First-principles data

compound	symmetry	case	observed	functional	remark	formation energy from the elements [eV/atom]
ZrTiTa2V4Ge4	Pmm2	superlattice period 1 + 1	-	GGA-PBEsol	-	-0.56
Ti4GeBCP	P-6m2	2 + 2 superlattice	-	r2SCAN meta-GGA	-	-0.89
In2N	P6_3mc	-	-	PET-OMat-S (machine-learned potential)	-	0.29
NbMnFe	Imma	-	-	PET-OMat-S (machine-learned potential)	-	-0.15
Ti4Ga2GeC	P-3m1	superlattice period 1 + 1	-	HSE06 hybrid DFT	doubtful: it includes the strain energy of another functional's geometry	-0.60
Ta4Al3Si3	P2/m	superlattice period 1 + 1	-	PET-OMat-S (machine-learned potential)	-	-0.26
Au2NiGa	I4/mmm	-	-	optB88-vdW	doubtful: it includes the strain energy of another functional's geometry	0.02
B2 PdAl	-	-	PdAl (phase not stated): formation enthalpy -39 kcal/mol (298 K)	PET-OMat-S (machine-learned potential)	-	-0.87